## BaCuO2 [#123], neutral oxygen vacancy, supercell of 32 atoms
GAM results
density of states within about 0.4 eV of the Fermi energy: 0.225 states/eV per atom

## BiIn2LaSe4 [#10], sulfur-on-selenium substitution (next to 2 Bi, 3 In and 1 La), 1 of 16 replaced
HSE06 hybrid DFT results
remark: doubtful: the cells may differ in a second way, such as a distortion that only some of them made, so their differences needn't come from the stated change
calculated widest gap in the density of states around EF: 0.615 eV
calculated energy separation between the highest filled and lowest empty states: 0.615 eV

## antiperovskite CCo3Sn [#221], silicon-on-carbon substitution, 1 of 7 replaced
DFT (PBEsol) results
energy of substitution: 0.56 eV

## Hf6Ir5Rh [P-1], neutral Hf interstitial, 24-atom cell
r2SCAN meta-GGA results
maximum displacement of a host atom from its unrelaxed position: 1.108 Å

## CaI4Tl2 [#12], (100) slab, film thickness 19.6 Å
optB88-vdW results
remark: doubtful: the cells may differ in a second way, such as a distortion that only some of them made, so their differences needn't come from the stated change
ionization energy: 5.93 eV

## V2CrCo [P4/mmm], (110) surface, 8.1 Å film
PET-OMat-S (machine-learned potential) results
specific surface energy: 2.66 J/m^2

## AgBaMg2Zn [#107]
r2SCAN-L results
density of states within about 0.4 eV of the Fermi energy: 0.667 states/eV per atom

## Se7TaTeZr3 [#8], neutral tellurium self-interstitial, supercell of 36 atoms
HSE06+D3(BJ) results
density of states within about 0.4 eV of the Fermi energy: 0.203 states/eV per atom

## As4Se3 [#166], tellurium-on-selenium substitution (6-fold site), 1 of 21 replaced
DFT-LDA results
remark: doubtful: the k-points may have missed a band edge, or a crossing of bands
calculated energy separation between the highest filled and lowest empty states: 0.109 eV

## Hf5Pt3 [P63/mcm], neutral Hf vacancy (8-fold site), 32-atom cell, Pt-rich
MS-PBEl results
remark: doubtful: it includes the strain energy of another functional's geometry
defect formation enthalpy ΔHf: -0.09 eV

## ilmenite NiO3Ti, (11-20) slab, film thickness 10.0 Å
r2SCAN meta-GGA results
remark: not the ground state
ionization energy: 6.52 eV

## FeLiO3 [#52], (100) slab, film thickness 4.8 Å
r2SCAN+rVV10 results
remark: not the ground state
net spin moment: 0.60 μB/atom

## AuPd2Zn6 [#189], (10-10) slab, film thickness 6.4 Å
r2SCAN meta-GGA results
calculated energy gap: 0.00 eV

## HfNiSi2 [#129], (100) slab, film thickness 7.3 Å
HSE06 hybrid DFT results
density of states within about 0.2 eV of the Fermi energy: 0.383 states/eV per atom

## Au2CuSn4 [C2/m], (001) surface, 17.6 Å film
r2SCAN+D3(BJ)-ATM results
remark: doubtful: it includes the strain energy of another functional's geometry
specific surface energy: 0.72 J/m^2

## Nb5MoSn2 [P-4m2]
r2SCAN meta-GGA results
formation enthalpy: -0.21 eV per atom

## Ba3SrV2O8 [Amm2]
DFT (PBEsol) results
density of states within about 0.4 eV of the Fermi energy: 0.337 states/eV per atom
spin polarisation near the Fermi level: 69.57 %
max. atomic spin moment ms: 0.731 Bohr magnetons
ΔE_mix vs. I4/mmm Sr2VO4 and I4/mmm Ba2VO4: 9.970 meV/atom

## TaMoAs2 [P-3m1]
BLYP results
density of states within about 0.4 eV of the Fermi energy: 0.471 states/eV per atom

## CoNiPtSi6 [#156], neutral nickel vacancy, supercell of 36 atoms
LAK results
density of states within about 0.4 eV of the Fermi energy: 0.207 states/eV per atom

## BaCa3Pd [#194], (10-10) slab, film thickness 21.1 Å
PET-MAD-S 1.6 (machine-learned potential) results
specific surface energy: 0.37 J/m^2

## Ni5AgIn9 [P31m], neutral In-on-Ni antisite (next to 8 In and 3 Ni), 30-atom cell
SOGGA results
density of states within about 0.4 eV of the Fermi energy: 0.286 states/eV per atom

## AuCl6CuRb2 [#139], (100) slab, film thickness 14.0 Å
HSE06 hybrid DFT results
calculated minimum vertical band gap: 1.582 eV

## Ge3HfPd3Sc2 [#38]
PET-OMat-S (machine-learned potential) results
bulk modulus: 126 GPa

## W2MoS4Te2 [Cm], sheet, 1 layer
r2SCAN+D3(BJ) results
effective mass of electrons: 0.54 m0

## Rb2SnSrTe4 [#121], (001) slab, film thickness 11.9 Å
rev-vdW-DF2 results
calculated minimum vertical band gap: 0.928 eV

## Ni2Pt [#12]
r2SCAN meta-GGA results
density of states within about 0.4 eV of the Fermi energy: 1.095 states/eV per atom
spin polarisation near the Fermi level: -69.81 %
max. atomic spin moment ms: 0.912 Bohr magnetons

## Al6Ge2Rh [#189]
r2SCAN+SOC results
density of states within about 0.2 eV of the Fermi energy: 0.174 states/eV per atom

## CGe3Si2 [#156]
HSE06 hybrid DFT results
density of states within about 0.2 eV of the Fermi energy: 0.064 states/eV per atom

## AuBa2Ga3Ge4 [#115]
HSE06 hybrid DFT results
density of states within about 0.4 eV of the Fermi energy: 0.277 states/eV per atom

## Mo2Ti3Zn, thin film exposing the (101) face, film thickness ~9 Å, {310}-oriented with respect to the parent cubic axes, V in place of the outermost Ti
vdW-DF-cx results
calculated energy gap: 0.00 eV

## MgLaYAg [P4mm], (110) surface, 10.6 Å film
DFT (PBEsol) results
calculated energy gap: 0.00 eV

## AgCoNbRu [#47], platinum-on-ruthenium substitution, dopant: Pt, 12.5%
r2SCAN meta-GGA results
density of states within about 0.4 eV of the Fermi energy: 0.605 states/eV per atom
spin polarisation near the Fermi level: -7.59 %
net spin magnetization integrated over the cell: 8.36 Bohr magnetons
max. atomic spin moment ms: 1.602 Bohr magnetons